formula	space group	method	result
Rb2UZrO6	P4mm, tetragonal	r2SCAN, of the electrons alone, at long wavelengths	n 2.178; birefringence 0.046
Ba2Rh3Cd	R-3m, rhombohedral	r2SCAN	density 8.91 g/cc; energy relative to competing phases 12 meV atom⁻¹; cohesive energy 3.81 eV per atom; total density of states (TDOS) at EF 0.48 per eV per atom
Rb2BeF6	Fm-3m, cubic	r2SCAN	calculated band gap 0.00 eV
Zr3Mo2Ga3B	P63/mcm, hexagonal	r2SCAN	density 7.76 g/cc; energy relative to competing phases 38 meV atom⁻¹; cohesive energy 5.37 eV per atom; total density of states (TDOS) at EF 0.53 per eV per atom